DFT results

Formula & Case & Theory & Remark & Result \\
\hline
interstitial Cu atom in a-SiOₓ (x = 1.5) & charge 0, mean over cells' lowest sites & r²SCAN & this method missed its lab check; the glass is a bond-switching model & distance from Cu to its nearest neighbor 2.10 Å \\
SiOC(CH$_{3}$)(CHC(CH$_{3}$)(O)) adsorbate on Mo(110) & - & optB88-vdW//rev-vdW-DF2 & the same calculation in rev-vdW-DF2 missed its lab check; some starts fell apart, so it may be short-lived & formation energy w.r.t. CH$_{4}$(g) + H$_{2}$O(g) + SiH$_{4}$(g) + H$_{2}$(g) 2.13 eV \\
adsorbed Si(NCO)$_{4}$ on hydroxylated alpha-Al$_{2}$O$_{3}$(0001), 15.3 bridging OH/nm² & coverage 0.73 per nm², intact & rev-vdW-DF2//r2SCAN+rVV10 & not checked against measurements & adsorption energy E$_{ads}$ (negative = exothermic) -0.80 eV \\
single Ir atom adsorbed on Ir(111) with 3.9 preadsorbed O atoms per nm² & 1.03 nm² cell & rev-vdW-DF2 & - & adsorbate net charge from Bader charge analysis 0.81 e; work function change upon adsorption, ΔΦ -0.29 eV; highest harmonic wavenumber of the adsorbate 248 cm⁻¹ \\
Mo–Au pair (neutral atoms, isolated) & lowest electronic state found, relative to the separate atoms & scalar-relativistic Hartree-Fock & not checked against measurements & interaction energy at a separation of 1.4 Å 46.43 eV; interaction energy at a separation of 1.5 Å 31.76 eV; interaction energy at a separation of 1.6 Å 21.55 eV; interaction energy at a separation of 1.8 Å 9.788 eV; interaction energy at a separation of 2 Å 4.141 eV; interaction energy at a separation of 2.2 Å 1.356 eV \\
polar orthorhombic (Pca21) ZrO2 with Y on 6.25% of the cation sites and Nb on 6.25% of the cation sites & stress-free, one quasi-random Zr28Y2Nb2O64 cell, single domain, axis 1 the long one and 3 along the polarization as counted from fluorite & LDA & not checked against measurements & piezoelectric modulus e$_{33}$ -1.82 C/m²; piezoelectric modulus e$_{31}$ -1.30 C/m²; piezoelectric modulus e$_{32}$ -1.72 C/m²; piezoelectric modulus e$_{15}$ -0.18 C/m²; piezoelectric modulus e$_{24}$ 0.82 C/m² \\
amorphous In-Ga-Zn-O (In:Ga:Zn = 1:3:6) & O atom (bonded to 1 Ga and 1 Zn; to 1 Ga and 2 Zn without the defect; 1.53 Å from the defect) at interstitial H (charge +1; as a hydroxyl; nearest metals Zn at 2.5 Å, Zn at 2.7 Å, In at 2.7 Å, Zn at 2.7 Å and Ga at 2.8 Å) & HSE06 on r2SCAN geometries & such values missed their lab check; a learned potential made the glass; includes a lasting rearrangement of the glass; the sign means little, as η is near 1 & C_Q(¹⁷O) 4.31 MHz \\
the gas-phase dissociation HfCl4(NMe3) → HfCl3(NMe3) + Cl & - & r2SCAN-D4//ωB97X-D3(BJ) & not checked against measurements & bond dissociation energy D_0 5.10 eV \\